1. S₇SeSn₂Ta₂ (P3m1): r2SCAN+D3(BJ) formation energy from the elements -0.9 eV/atom
2. Hg₂Mn₂S₃Te (Pm), same cell size and shape as Pb₂Mn₂S₃Te: PBEsol+DMFT largest lasting magnetic moment of any d shell in the paramagnetic regime 4.763 μ_B, max. d-shell μ_inst 4.788 μ_B
3. Br₆KPb₂Tl (R3): SOGGA wavenumber of the lowest-lying optical phonon at the Brillouin zone centre (negative if imaginary) 31.21 cm^-1
4. Ba2Ir (P63mc): DFT (r2SCAN) bulk resistivity at room temperature 95 μΩ-cm